crystal; case; functional; remark; result
InGaZnO4 in the amorphous phase; "O atom (neighbours Zn at 1.90 Å (which has 3 O), In at 2.05 Å (5 O), In at 2.23 Å (6 O); 2.97 Å from the defect) at an O vacancy (charge +1; the missing O was bonded to 1 Ga and 3 Zn; nearest metals Zn at 1.8 Å, Zn at 1.9 Å, Zn at 2.6 Å, Ga at 3.0 Å and In at 3.4 Å)"; LAK on r2SCAN geometries; "a learned potential made the glass; this form is never the stable one in HSE06"; "net s spin on the atom (in its PAW sphere) 0.006 electrons; net p spin on the atom (in its PAW sphere) 0.083 electrons"
clean (0001) surface of β-Si3N4; C atom (bonded to 2 H, C and S) of intact adsorbed EtSH, coverage 0.67 × 10¹⁴ cm⁻²; PBEsol ΔSCF on r2SCAN+rVV10 geometries; "its lab check passed, but had no case like this; the surface is metastable, as it has a lower form; at best metastable, as a reacted form is lower"; core-level C 1s binding energy (from the vacuum level of the adsorbate-free surface, calibrated to one measured line) 291.38 eV
the aqueous cleavage of the Ge-F bond of Ge(OH)3-F by H2O2 (keeping its O-O bond); 3 further explicit waters, etchant at 1 mol/L, associative path; ωB97M-V/C-PCM//B3LYP-D4; this method missed its lab check; "Gibbs energy barrier at 25 °C (largest rise from the reactants or any minimum reached first) 48.3 kJ/mol; log10 of the Eyring rate per bond in s⁻¹ (25 °C, 1 mol/L of etchant) 4.3"
Nb-doped polar orthorhombic (Pca2_1) ZrO2 with Nb on 12.5% of the cation sites and compensating vacancies on 3.12% of the cation sites; unstressed, disorder represented by a single Zr27Nb4O64 quasirandom cell; LDA; not checked against measurements; "lattice constant a 5.202 Å; lattice constant b 4.988 Å; lattice constant c 5.016 Å"